Calculated properties

FeSnF4 (Cmmm) was studied in DFT (PBEsol), where its total magnetic moment per atom equals 0.67 Bohr magnetons per atom.
tetragonal Cd1 Pb1 S2 (P-4m2, No. 115) was studied in MACE-MPA-0 (machine-learned potential), where its wavenumber of the lowest-lying optical phonon at the Brillouin zone centre (negative if imaginary) equals 35.52 cm^-1.